r2SCAN+rVV10 run on wurtzite GaN with Zn on 4.17% of the cation sites and Zr on 4.17% of the cation sites, stress-free, one quasi-random Ga44Zn2Zr2N48 cell finished: effective coordination number of Ga = 4.0, mean bond length of Ga = 1.946 Å, effective coordination number of Zn = 4.0, mean bond length of Zn = 2.025 Å, effective coordination number of Zr = 4.0, mean bond length of Zr = 2.056 Å
ωB97M-V//ωB97X-D3(BJ) run on gaseous HOCO, name: hydroxyformyl radical finished: O 2p share of the extra electron's orbital in the relaxed anion = 37 %, C 2p share of the extra electron's orbital in the relaxed anion = 25 %, C 2s share of the extra electron's orbital in the relaxed anion = 22 %, H 1s share of the extra electron's orbital in the relaxed anion = 7 %, share of the extra electron's orbital in the relaxed anion that lies outside the free atoms' occupied shells = 7 %, root-mean-square radius of the extra electron's orbital in the relaxed anion = 1.6 Å